Task: estimate the HSE12s result for an AlPd6La2(10-10) slab (space group No. 164) (thickness t = 14.9 Å).
Answer: density of electronic states g(E) within roughly 0.2 eV on either side of the Fermi level 0.328 states/eV per atom

Q: What does HSE12s give for a Ni5PdFe6(010) slab (space group No. 65) (thickness t = 15.9 Å) (remark: doubtful: the cells may be in different spin or electronic states, so their differences needn't come from the stated change)?
A: The density of electronic states g(E) within roughly 0.2 eV on either side of the Fermi level is 0.227 states/eV per atom, the spin polarization around the Fermi energy is -14.92 % and the maximum site-projected spin moment is 3.498 Bohr magnetons.

Q: What does rVV10 give for a free-standing 2D crystal of WNbS3Se (space group No. 6) (1L nanosheet)?
A: The density of electronic states g(E) within roughly 0.2 eV on either side of the Fermi level is 0.481 states/eV per atom.

Task: estimate the mBEEF result for a GaFe2Ti3(110) slab (space group No. 123) (thickness t = 8.2 Å).
Answer: density of electronic states g(E) within roughly 0.2 eV on either side of the Fermi level 0.602 states/eV per atom

Q: What does DFT-r2SCAN give for the (100) surface of Cu2ZnAl2 (space group Pmmn) (8.1 Å film)?
A: The density of electronic states g(E) within roughly 0.2 eV on either side of the Fermi level is 0.333 states/eV per atom.

Task: estimate the DFT (LDA) result for FeCo2Ni2 (space group R3m).
Answer: density of electronic states g(E) within roughly 0.2 eV on either side of the Fermi level 1.206 states/eV per atom, spin polarization around the Fermi energy -63.99 % and maximum site-projected spin moment 2.363 Bohr magnetons

Q: What does OFR2 give for AlGaAu2Ba (space group No. 129)?
A: The density of electronic states g(E) within roughly 0.2 eV on either side of the Fermi level is 0.578 states/eV per atom.

Task: estimate the DFT-PBEsol result for the (10-10) surface of MoPt5 (space group P-62m) (4.1 Å film).
Answer: density of electronic states g(E) within roughly 0.2 eV on either side of the Fermi level 1.703 states/eV per atom

Task: estimate the DFT-r2SCAN result for a Mg4Sr(110) slab (space group No. 87) (thickness t = 10.2 Å).
Answer: density of electronic states g(E) within roughly 0.2 eV on either side of the Fermi level 0.725 states/eV per atom

Task: estimate the HSEsol result for Cu4Ni4Pd (space group No. 139).
Answer: density of electronic states g(E) within roughly 0.2 eV on either side of the Fermi level 0.344 states/eV per atom, spin polarization around the Fermi energy -32.61 % and maximum site-projected spin moment 0.742 Bohr magnetons

Task: estimate the SCAN+rVV10 result for the (100) surface of UAsTe (space group P4/nmm) (6.1 Å film) (remark: doubtful: the cells may be in different spin or electronic states, so their differences needn't come from the stated change).
Answer: density of electronic states g(E) within roughly 0.2 eV on either side of the Fermi level 0.765 states/eV per atom and spin polarization around the Fermi energy 93.25 %

Task: estimate the DFT-r2SCAN result for SnTe3 (space group No. 129).
Answer: density of electronic states g(E) within roughly 0.2 eV on either side of the Fermi level 0.425 states/eV per atom

Q: What does DFT-PBEsol give for a Ta8Ti(100) slab (space group No. 139) (thickness t = 19.6 Å)?
A: The density of electronic states g(E) within roughly 0.2 eV on either side of the Fermi level is 1.224 states/eV per atom.

Q: What does DFT (LDA) give for AgCuNiSn (space group P21/m)?
A: The density of electronic states g(E) within roughly 0.2 eV on either side of the Fermi level is 0.415 states/eV per atom.

Q: What does DFT-PBEsol give for the (010) surface of TiRu6Si5 (space group Cmmm) (12.4 Å film) (remark: doubtful)?
A: The density of electronic states g(E) within roughly 0.2 eV on either side of the Fermi level is 0.305 states/eV per atom.

Task: estimate the DFT-HSE06 result for ZrLaTe3 (space group No. 12).
Answer: density of electronic states g(E) within roughly 0.2 eV on either side of the Fermi level 0.515 states/eV per atom